DFT results

Compound, System, Theory, Remark, Result
Si vacancy near the amorphous SiO2/amorphous InGaZnO4 interface, 1.8 Å into the amorphous SiO2 from interface 1, r2SCAN, one site in one model; includes a wider rearrangement of the stack; the same calculation in HSE06 missed its lab check, "E(+2/+1) − EV, with EV of amorphous InGaZnO4 0.00 eV; E(+1/0) − EV, with EV of amorphous InGaZnO4 0.73 eV"
N_O + H near the interface of amorphous Al2O3 on amorphous InGaZnO4, 0.6 Å into the amorphous InGaZnO4 from interface 2, HSE06, one site in one model; the passivant doesn't stay bonded at the defect; includes a wider rearrangement of the stack; an unsure charge correction; this method missed its lab check, "E(+6/0) − EV, with EV of amorphous InGaZnO4 1.61 eV"